r²SCAN+U+rVV10 and PBEsol+U run on VTe in P4/nmm, tetragonal finished: electronic permittivity = 14.2, ionic permittivity = 0.41, refractive index = 3.76, birefringence = 1.923, reflectance below the gap = 0.336, electronic polarisability = 11.1 Å³ per formula unit
r²SCAN+rVV10 run on Hg₃BeTe₄ in P-43m, cubic finished: rms displacement along one axis at 298 K (Hg) = 0.180 Å, rms displacement along one axis at 298 K (Be) = 0.132 Å, rms displacement along one axis at 298 K (Te) = 0.131 Å